First-principles data

crystal	case	functional	remark	result
Si22C22O33H66 supercell representing low-k OSG (SiCOH) with one terminal methyl per Si	reaction Si-CH3 + NH3 → Si-NH2 + CH4 of one molecule with one Si-CH3 bond, for one representative 1.85 Å Si–C bond, attacked Si coordinated by 3 O and 1 C, leaving C by 3 H and 1 Si, at 110°, 111° and 112° to the breaking bond	PBE0-D3(BJ) on r2SCAN+rVV10 geometries	barely checked against measurements; the glass is a bond-switching model; probably about 0.2 eV too low, to judge by coupled cluster on molecules	transition-state energy (relative to the free gas and the empty glass) 2.38 eV; activation barrier (from the molecule's lowest state beside the bond) 2.24 eV
TiN(100) (clean surface)	reaction [C4H9S]* + MoOCl4 → Cl* + [C4H9S]MoOCl3 at a full inhibitor layer of butanethiol (bound by BuSH → C4H9S* + ½ H2; 5.6 per nm²), 1.78 nm² supercell	rev-vdW-DF2//r2SCAN+rVV10	not checked against measurements; other bonds change too; the reference layer relaxed to a lower form	reaction energy (from the separated reactants to the separated products) 1.22 eV